formula  case  theory  remark  result
MoOCl4* → MoCl4* + O* on Mo(110) precovered with 3.6 C2H5/nm²  slab area 1.12 × 10⁻¹⁴ cm² per cell  harmonic transition-state theory on optB88-vdW//rev-vdW-DF2  the same calculation in rev-vdW-DF2 missed its lab check on clean surfaces' barriers; the layer rearranges into a higher form than its reference, and a lower one may exist; an adsorbed state may be short-lived; it may split as it lands; the barrier may be too high, as the path starts above the reactants' lowest state; may be too fast, as any rise to the separated fragments isn't counted  log10 of the forward rate constant in s⁻¹ (200 °C) 7.4; log10 of the forward rate constant in s⁻¹ (300 °C) 8.3; log10 of the forward rate constant in s⁻¹ (400 °C) 9.0
dissociation of adsorbed HCHO into adsorbed CH2 and O on Ru(0001)  -  harmonic transition-state theory on RPBE//rev-vdW-DF2  -  log10 of the forward rate constant in s⁻¹ (200 °C) 4.9; log10 of the forward rate constant in s⁻¹ (300 °C) 6.4; log10 of the forward rate constant in s⁻¹ (400 °C) 7.5; log10 of the backward rate constant in s⁻¹ (300 °C, per site at unit coverages) -3.4; log10 of the reaction probability per collision from the gas (300 °C) -6.2
reaction cyclo[C(CH3)CH2CH2CHCH]* → MeCpH* + H* on Ir(211)  MeCpH: 1-methylcyclopentadiene  harmonic transition-state theory on r²SCAN+rVV10//rev-vdW-DF2  the same calculation in rev-vdW-DF2 missed its lab check on barriers  log10 of the forward rate constant in s⁻¹ (200 °C) 13.0; log10 of the forward rate constant in s⁻¹ (300 °C) 13.0; log10 of the forward rate constant in s⁻¹ (400 °C) 12.9; log10 of the backward rate constant in s⁻¹ (300 °C, per site at unit coverages) 4.2
reaction Rh(acac)(CO)2* + O* → Rh(CH3C(O)CHC(CH2)O)(CO)2* + OH* on Rh(111) precovered with 5.1 O per nm²  1.57 nm² cell, acac: acetylacetonate  harmonic transition-state theory on RPBE//rev-vdW-DF2  may be too fast, as any rise to the separated fragments isn't counted  log10 of the forward rate constant in s⁻¹ (200 °C, per site at unit coverages) 0.4; log10 of the forward rate constant in s⁻¹ (300 °C, per site at unit coverages) 2.4; log10 of the forward rate constant in s⁻¹ (400 °C, per site at unit coverages) 3.9